Computed values

PET-OMat-S (machine-learned potential) run on Ru-Co-Al compound RuCoAl2 [P4/mmm], +1% uniaxial strain along [110] finished: ΔE vs. the undeformed cell = 0.938 meV atom⁻¹, longitudinal stress in uniaxial tension (+) or compression (−) = 2.332 GPa
DFT (PBEsol) run on Si2GeN4 [P2_1/m], +2% uniaxial strain along [100] (remark: doubtful: it includes the strain energy of another functional's geometry) finished: ΔE vs. the undeformed cell = 1.478 meV atom⁻¹
DFT (PBE) run on ordered In0.375Ga0.375Al0.25As [P3m1], -1.2% biaxial strain in the (0001) plane finished: ΔE vs. the undeformed cell = 3.042 meV atom⁻¹, avg. in-plane stress (+ = tension) = -1.561 GPa
DFT (PBE) run on sodium copper selenide (NaCuSe) [P4/nmm], +1.6% biaxial strain in the (110) plane finished: ΔE vs. the undeformed cell = 1.479 meV atom⁻¹, avg. in-plane stress (+ = tension) = 0.790 GPa
DFT (PBE) run on 4H-ZnS, +1.6% biaxial strain in the (0001) plane, other dimensions held finished: ΔE vs. the undeformed cell = 5.030 meV atom⁻¹, avg. in-plane stress (+ = tension) = 2.442 GPa
DFT (LDA) run on ordered Al0.5In0.5P0.5As0.5 [R3m], +1.6% biaxial strain in the (11-20) plane, other dimensions held (remark: doubtful: it includes the strain energy of another functional's geometry) finished: ΔE vs. the undeformed cell = 25.04 meV atom⁻¹
GFN1-xTB (tight binding) run on ordered Sn0.1Si0.4Ge0.5 [I-4m2], +1.5% biaxial strain in the (001) plane finished: ΔE vs. the undeformed cell = 3.362 meV atom⁻¹, avg. in-plane stress (+ = tension) = 1.478 GPa
DFT (r2SCAN) run on ordered Mg0.75Zn0.25Te [Cmmm], -1.5% uniaxial strain along [001] finished: ΔE vs. the undeformed cell = 1.438 meV atom⁻¹, longitudinal stress in uniaxial tension (+) or compression (−) = -1.194 GPa
PET-OMat-S+D3(BJ) (machine-learned potential) run on hafnium platinum selenide (HfPtSe4) [P2/m], +3% biaxial strain in the (100) plane, other dimensions held finished: ΔE vs. the undeformed cell = 16.88 meV atom⁻¹, avg. in-plane stress (+ = tension) = 3.755 GPa
DFT (PBEsol) run on strontium hafnium titanium oxide (Sr3HfTi2O9) [P4/mmm], -1.2% uniaxial strain along [001] finished: ΔE vs. the undeformed cell = 2.008 meV atom⁻¹, longitudinal stress in uniaxial tension (+) or compression (−) = -4.139 GPa
CHGNet 0.3.0 (machine-learned potential) run on Mn-Sn compound Mn3Sn [I4/mmm], +2.4% biaxial strain in the (001) plane (remark: doubtful: it relaxed to a cell whose proportions differ from the given one's by over 8%) finished: ΔE vs. the undeformed cell = 2.008 meV atom⁻¹, avg. in-plane stress (+ = tension) = 1.911 GPa
PET-OMat-S+D3(BJ) (machine-learned potential) run on ordered HfS1.5Se0.5, 2D form, +3% uniaxial strain in its plane, at right angles to a shortest lattice vector, other dimensions held finished: ΔE vs. the undeformed cell = 7.999 meV atom⁻¹, uniaxial membrane stress (negative in compression) = 2.183 N/m
SevenNet-l3i5 (machine-learned potential) run on ordered W0.5Mo0.5O3, 2D form, +1.5% biaxial strain in its plane finished: ΔE vs. the undeformed cell = 6.946 meV atom⁻¹, average in-plane stress (tensile positive) = 3.989 N/m
DFT (PBE) run on ordered SrZr0.5Ti0.5O3 [I4/m], -3% biaxial strain in the (110) plane finished: ΔE vs. the undeformed cell = 28.06 meV atom⁻¹, avg. in-plane stress (+ = tension) = -11.85 GPa
MACE-MPA-0 (machine-learned potential) run on zirconium oxide (ZrO2) [Pca2_1], +0.8% uniaxial strain along [001] finished: ΔE vs. the undeformed cell = 0.752 meV atom⁻¹, longitudinal stress in uniaxial tension (+) or compression (−) = 2.548 GPa
PET-OMAD-S (machine-learned potential) run on wurtzite Si0.5Ge0.5, -4.5% uniaxial strain along [11-20] finished: ΔE vs. the undeformed cell = 18.40 meV atom⁻¹, longitudinal stress in uniaxial tension (+) or compression (−) = -6.234 GPa
DFT (LDA) run on PtSSe, 2D form, +1% biaxial strain in its plane finished: ΔE vs. the undeformed cell = 2.218 meV atom⁻¹, average in-plane stress (tensile positive) = 1.029 N/m
CHGNet 0.3.0 (machine-learned potential) run on WSeTe, 2D form, -1% biaxial strain in its plane finished: ΔE vs. the undeformed cell = 2.366 meV atom⁻¹, average in-plane stress (tensile positive) = -1.023 N/m
PET-OMat-S (machine-learned potential) run on gallium iron oxide (GaFeO3) [R-3], -4.5% uniaxial strain along [1-100] finished: ΔE vs. the undeformed cell = 17.16 meV atom⁻¹, longitudinal stress in uniaxial tension (+) or compression (−) = -12.04 GPa
DFT (LDA) run on ferroelectric LiTaO3, -1% uniaxial strain along [11-20] finished: ΔE vs. the undeformed cell = 0.699 meV atom⁻¹, longitudinal stress in uniaxial tension (+) or compression (−) = -2.189 GPa
PET-OMat-S (machine-learned potential) run on lithium lanthanum vanadium arsenide (LiLaVAs2) [Pmmm], +1.2% biaxial strain in the (100) plane finished: ΔE vs. the undeformed cell = 2.001 meV atom⁻¹, avg. in-plane stress (+ = tension) = 1.325 GPa
PET-OMat-S (machine-learned potential) run on Ir-Cd compound Ir4Cd [R-3m], +0.75% biaxial strain in the (0001) plane finished: ΔE vs. the undeformed cell = 2.816 meV atom⁻¹, avg. in-plane stress (+ = tension) = 3.820 GPa
DFT (PBEsol) run on Ba2CaB2O6 [C2/m], -2% biaxial strain in the (001) plane finished: ΔE vs. the undeformed cell = 7.484 meV atom⁻¹, avg. in-plane stress (+ = tension) = -4.284 GPa
DFT (LDA) run on C [R-3m], +1% uniaxial strain along [11-20], other dimensions held finished: ΔE vs. the undeformed cell = 2.848 meV atom⁻¹, longitudinal stress in uniaxial tension (+) or compression (−) = 10.46 GPa
PET-OMat-S (machine-learned potential) run on ordered Ta0.5Nb0.5Co2 [F-43m], +2% uniaxial strain along [001], other dimensions held finished: ΔE vs. the undeformed cell = 4.900 meV atom⁻¹, longitudinal stress in uniaxial tension (+) or compression (−) = 6.062 GPa
MACE-MPA-0 (machine-learned potential) run on ZrHf3O8 [Cmmm], +1.8% shear strain between [001] and [100] finished: ΔE vs. the undeformed cell = 1.373 meV atom⁻¹, shear component of the stress tensor = 1.895 GPa
DFT (PBEsol) run on ordered Ga0.125Al0.875As0.5Sb0.5 [Cm], +3% biaxial strain in the (100) plane, other dimensions held finished: ΔE vs. the undeformed cell = 20.23 meV atom⁻¹, avg. in-plane stress (+ = tension) = 3.934 GPa
DFT (LDA) run on SC16 GaAs [Pa-3], +3% biaxial strain in the (111) plane finished: ΔE vs. the undeformed cell = 16.38 meV atom⁻¹, avg. in-plane stress (+ = tension) = 4.115 GPa
PBE+D3 run on β-GaS, +1.5% biaxial strain in the (0001) plane finished: ΔE vs. the undeformed cell = 3.586 meV atom⁻¹, avg. in-plane stress (+ = tension) = 1.836 GPa
DFT (LDA) run on 3R-MoSe2 [R3m], -1% biaxial strain in the (0001) plane finished: ΔE vs. the undeformed cell = 2.969 meV atom⁻¹, avg. in-plane stress (+ = tension) = -2.381 GPa
DFT (PBEsol) run on In6PAs5 [P3m1], +2.4% biaxial strain in the (0001) plane finished: ΔE vs. the undeformed cell = 10.70 meV atom⁻¹, avg. in-plane stress (+ = tension) = 2.557 GPa
PET-MAD-S 1.6 (machine-learned potential) run on cubic CoSe2 [Pa-3], -1% uniaxial strain along [111] finished: ΔE vs. the undeformed cell = 0.692 meV atom⁻¹, longitudinal stress in uniaxial tension (+) or compression (−) = -1.367 GPa